DFT results

MgZn₃Ga₂P₂N₈ (P1) was studied in HSE06, where its mean interatomic distance between zinc and its 4 nearest neighbouring atoms equals 2.030 Å.